Computed values

With r²SCAN+rVV10, we obtain for barium rhodium silver nitride (Ba$_{2}$RhAgN) (P4/mmm, no. 123) a volume of 24.8 Å³ per atom.

Calculations on Ca$_{2}$YAgAu$_{2}$In$_{3}$ (Amm2, no. 38) with r²SCAN yield a volume of 23.3 Å³ per atom.